{"formula": "Fd3̄m MgAl₂O₄(100)/Pm3̄m RuAl(100)", "xc": "r2SCAN+rVV10", "remark": "this method missed its lab check", "static dielectric constant ε⊥ of the film perpendicular to its plane": 7.96}
{"formula": "Pnma YF₃(101)/Pm3̄m NiAl(111)", "xc": "r2SCAN+rVV10", "remark": "this method missed its lab check", "static dielectric constant ε⊥ of the film perpendicular to its plane": 12.0}
{"formula": "P4₂/nmc ZrO₂(001)/Pnma NiSi(001)", "xc": "r2SCAN+rVV10", "remark": "this method missed its lab check", "static dielectric constant ε⊥ of the film perpendicular to its plane": 18.0}
{"formula": "I4₁/amd HfSiO₄(101)/Im3̄m Mo(110)", "xc": "r2SCAN+rVV10", "remark": "this method missed its lab check", "static dielectric constant ε⊥ of the film perpendicular to its plane": 11.6}
{"formula": "P4₁2₁2 SiO₂(101) (distorted by relaxation)/P6₃/mmc Ti(0001)", "xc": "r2SCAN+rVV10", "remark": "this method missed its lab check", "static dielectric constant ε⊥ of the film perpendicular to its plane": 4.08}
{"formula": "Fd3̄m C(100)/Fm3̄m Rh(100)", "xc": "r2SCAN+rVV10", "remark": "this method missed its lab check", "static dielectric constant ε⊥ of the film perpendicular to its plane": 5.88}
{"formula": "P4/nmm BiOCl(001)/P6̄m2 WC(101̄0)", "xc": "r2SCAN+rVV10", "remark": "this method missed its lab check", "static dielectric constant ε⊥ of the film perpendicular to its plane": 11.8}